Calculated properties

* beta-Ti3Au: r2SCAN-L ΔEf -0.31 eV atom⁻¹
* monoclinic La2Ti2O7: PBE+D3 ΔEf -3.39 eV atom⁻¹
* wurtzite MgTe in P63mc: vdW-DF3-opt2 ΔEf -0.87 eV atom⁻¹; vs observed: formation enthalpy = -208 kJ/mol (wurtzite (B4), 298 K)
* SbAs in #160: PBE ΔEf -0.01 eV atom⁻¹
* NbSbO4 in Pna21: r2SCAN+D4 ΔEf -2.35 eV atom⁻¹
* Eu2W3O12 in C2/c: HSE06 ΔEf -2.47 eV atom⁻¹
* β-MgMoO4 in C2/m: vdW-DF3-opt2 ΔEf -2.47 eV atom⁻¹; vs observed: formation enthalpy = -2.384 eV/atom (298 K)
* BaYb2CuO5 in Pnma: revPBE ΔEf -2.18 eV atom⁻¹